DFT results

ωB97X-D3(BJ) run on gas-phase protolysis RhCp(CO)2 + HCl → RhCl(CO)2 + CpH finished: Rh–C bond distance (reacting bond, first reactant) = 2.23 Å, MBO(Rh–C) for the reacting bond in the first reactant = 1.68, net charge on the Rh atom in reactant 1 by Hirshfeld partitioning = 0.21 e, reacting H-Cl bond distance in reactant 2 = 1.28 Å, Mayer bond order of the reacting H-Cl bond in the second reactant = 0.99
r2SCAN+rVV10//rev-vdW-DF2 run on the reaction Mo(NH3)F5* → Mo(NH2)F5* + H* on Mo/N-terminated β-Mo2N(001) (remark: the same calculation in rev-vdW-DF2 missed its lab check) finished: transition-state energy relative to the adsorbed reactant = 1.33 eV
transition-state theory on rev-vdW-DF2 on r2SCAN+rVV10 geometries run on borophosphosilicate glass with three B and two P to 14 Si (modelled as Si28B6P4O75), one NO molecule (remark: not checked against measurements; the glass is a bond-switching model; the search can miss sites where the gas takes an electron or reacts; uncertain by an order of magnitude or more; a real film may be far more permeable) finished: base-10 logarithm of the dilute-gas permeability P in mol/(m s Pa) at 25 °C, median across 5 cells = -26.1, base-10 logarithm of the dilute-gas permeability P in mol/(m s Pa) at 200 °C, median across 5 cells = -22.0, base-10 logarithm of the dilute-gas permeability P in mol/(m s Pa) at 400 °C, median across 5 cells = -19.9, base-10 logarithm of the dilute-gas permeability P in mol/(m s Pa) at 900 °C, median across 5 cells = -17.6
r2SCAN+rVV10 run on Er-doped wurtzite AlN with Er on 8.33% of cation sites, stress-free, one quasi-random Al44Er4N48 cell finished: low-frequency dielectric constant for E ⊥ c, clamped cell = 8.32, low-frequency dielectric constant for E ∥ c, clamped cell = 10.09
HSE06 + one-dimensional multiphonon theory run on InGaZnO₄ (IGZO) in P2/m, no. 10, Cr on the Ga site, with its cations ordered, net spin 2 μB at charge +1 and 3 μB at charge 0 (remark: other routes probably dominate; depends on where the coupling is taken; such values missed their lab check badly, and real capture can be far faster) finished: electron capture cross-section σn at 300 K via direct multiphonon emission, defect charge q = +1 before capture = 2.2e-17 cm², electron capture cross-section σn at 150 K via direct multiphonon emission, defect charge q = +1 before capture = 3.9e-17 cm², electron capture cross-section σn at 450 K via direct multiphonon emission, defect charge q = +1 before capture = 1.5e-17 cm², direct multiphonon electron capture coefficient at 300 K for the defect in charge state +1 = 5e-10 cm³/s, Ea of the electron capture cross section around 300 K, defect initially in charge state +1 = -0.02 eV
RPBE run on Rh adatom on Ta(110) (remark: the same calculation in r2SCAN+rVV10 missed its lab check on metal adatoms) finished: adsorption energy relative to the free atom (negative = bound) = -6.173 eV
HSE run on O vacancy near the interface, SiO₂ on Si₃N₄, 5.1 Å into the amorphous SiO2 from interface 1, at a site bonded to 2 Si (remark: one site in one model; a metastable level; includes a wider rearrangement of the stack; this method missed its lab check) finished: ε(+1/0) − E_VBM, a-Si₃N₄ = 0.99 eV, conduction band minimum of amorphous Si₃N₄ minus the (+1/0) charge transition level = 3.46 eV, ε(+1/0) − E_VBM, a-SiO₂ = 3.38 eV, conduction band minimum of amorphous SiO₂ minus the (+1/0) charge transition level = 4.09 eV
ωB97M-V//r2SCAN+rVV10 run on fluorinated (1̄11)-oriented slab of monoclinic ZrO₂ with 18.0 × 10¹⁴ fluorine atoms per cm², reaction Zr* + 4 F* + 4 HCOOH(g) → Zr vacancy + Zr(HCOO)4(g) + 4 HF(g) at a top Zr atom (originally bonded to already come out onto the surface, 6.4 Å from its site, and has 6 F), in a rebuilt form of the surface, 1.33 nm² cell (remark: r2SCAN+rVV10 missed its lab check on which materials etch; the surface has many rebuilt forms, and lower ones may exist; the surface is metastable, as it has a lower form) finished: overall ΔE per removed atom = 3.22 eV
r²SCAN run on amorphous In-Ga-Zn oxide (In:Ga:Zn = 1:4:1), Zn atom (neighbours O at 2.00, 2.01, 2.05, 2.07 and 2.30 Å; H at 1.75 Å; nearest metal Ga at 2.99 Å; 1.75 Å from the defect) at interstitial H (charge 0; as H on metal; nearest metals Zn at 1.7 Å, Ga at 2.1 Å, Ga at 2.6 Å, Ga at 2.7 Å and Ga at 3.1 Å) (remark: a learned potential made the glass; the isotropic part lacks core polarization; this form is never the stable one in HSE06) finished: a_iso(⁶⁷Zn) = -7.2 MHz, smallest-magnitude principal value of the ⁶⁷Zn hyperfine tensor = 14.7 MHz, principal ⁶⁷Zn hyperfine coupling constant of intermediate magnitude = -15.6 MHz, principal value of A(⁶⁷Zn) with the largest magnitude = -20.6 MHz
LC-ωPBE-D3(BJ)/SMD//B3LYP-D4 run on the aqueous cleavage of the Si-H bond of Si(AsH2)(SiH3)(OH)-H (a cluster model of silicon with arsenic) by HF, 3 further explicit waters, etchant at 1 mol/L, associative path (remark: this method missed its lab check) finished: ΔGRC relative to isolated reactants (T = 25 °C) = 17.8 kJ/mol, ΔG at 25 °C from the separated reactants to the first transition state (Si–F bond formation with hydrogen transfer) = 58.7 kJ/mol, G_rel of the intermediate (adduct, 25 °C, separated reactants as reference) = 51.0 kJ/mol, ΔG(TS2, Si–H cleavage + H transfer) vs. separated reactants at 25 °C = 68.2 kJ/mol, Gibbs energy ΔG of the post-reactive complex relative to the reactants at infinite separation (25 °C) = -65.8 kJ/mol
r2SCAN+rVV10 run on isolated slab with 3 metal-atom layers built from bulk ferroelectric Pca21 ZrO₂ in the (111) orientation, polar axis c, with 4 H2O taken up on each face and 1 × (H⁺ taken off on the positive face and H⁺ added on the negative face) per 46 Å² cell (remark: the same calculation in HSE06 missed its lab check; some molecules are loosely bound and turn easily; sensitive to the arrangement of H; the k-mesh can miss a band edge) finished: depth of the bulk valence band maximum below the vacuum level of the positive polar face = 6.12 eV, ionization energy (IE) from the bulk VBM at the face with negative polarization charge = 5.53 eV
ωB97X-D3(BJ) run on gaseous SiCl3(OtBu)⁻, doublet, anion of: (tert-butoxy)trichlorosilane finished: ZPE = 3.563 eV